DFT results

Compound & Symmetry & Case & Theory & Result \\
\hline
tetragonal MgAl₂SnN₄ & I4̄ & - & r2SCAN & rigidity modulus 95 GPa; modulus of elasticity in tension 241 GPa \\
YSiO3F & P-62c & - & r2SCAN & ΔH_f -3.6 eV atom⁻¹ \\
Mg2Al2O5 & C2/m & - & HSE06 & average volume per atom 9 Å3/atom \\
triclinic MnAl₃₀GeO₄₈ & P1 & - & HSE06 & calculated E_g 4.5 eV \\
orthorhombic Na₂Tl₅Ag₃Mg₂Hg₂S₁₄ & C222 & - & r2SCAN & average volume per atom 26 Å3/atom \\
monoclinic Sm₄Re₃Al₅ & P2₁/m & spin polarization neglected & r2SCAN & average volume per atom 20 Å3/atom \\
tetragonal TlAlAs₂ & I4̄2d & - & r2SCAN & bulk modulus B_0 60 GPa \\
orthorhombic NiRhPb₃ & Pnma & - & r2SCAN & density 11.82 g/cm3; E_hull (compound itself excluded from the hull) 92 meV atom⁻¹; cohesive energy 3.69 eV atom⁻¹; DOS at E_F 0.45 per eV per atom \\
trigonal BeAl₂C₂ & P3m1 & - & GW (G0W0@r2SCAN) & calculated E_g 2.3 eV \\
orthorhombic RhIrSb(201) & Pnma & - & r2SCAN & work function Φ 4.6 eV \\
tetragonal K₂HgTiTe₄ & I4̄2m & - & r2SCAN+rVV10 & total magnetic moment per atom 0.0 μ_B/atom \\
tetragonal Zr(TeO₃)₂ & P4₁2₁2 & - & r2SCAN & rigidity modulus 23 GPa; modulus of elasticity in tension 54 GPa \\